Computed values

## tetragonal Ga2CaSiN4 (I-42m, no. 121)
DFT (PBEsol) results
ε∞ (isotropic average): 5.852
long-wavelength refractive index n∞ averaged over polarisation directions: 2.419
birefringence Δn (ne − no): -0.045